Calculated properties

Within PET-OMAD-S (machine-learned potential), In6N4PAs (P3m1) (+1% biaxial strain in the (0001) plane) is found to have a mean atomic volume of 19 Å3/atom.
Within DFT (PBEsol), BaBi₂HfO₆ (R3) is found to have a calculated Eg of 2.9 eV.